When C₁₆H₄I₄P₄ (space group P1̄, triclinic) (at 1.5 GPa) is calculated with N12, the calculated VBM–CBM gap is 1.02 eV.

When CrTa₇ (space group I4/mmm, tetragonal) is calculated with r2SCAN-L, the mean density of states in a window of roughly ±0.2 eV centred on EF is 1.288 states/eV per atom.